compound & system & functional & remark & initial-state In 1s core-level shift (CLS) from the mean In binding energy in the defect-free film [eV] & initial-state In 1s core-level shift (CLS) from the same atom's binding energy in the pristine structure [eV] \\
\hline
a-InGaZnO$_{4}$ model prepared by cooling at 270 K/ps & In atom (bonded to 5 O; to 6 O without the defect; 2.82 Å from the defect) at an O vacancy (charge +2; the missing O was bonded to 2 In and 1 Ga; nearest metals Ga at 2.1 Å, In at 2.4 Å, In at 2.8 Å, Ga at 3.5 Å and In at 3.8 Å) & r2SCAN meta-GGA & not checked against measurements; a learned potential made the glass; includes a lasting rearrangement of the glass; without the cell's charged background, about 0.2 eV higher per unit of positive charge; with the core hole its sign may differ & 0.07 & 0.60 \\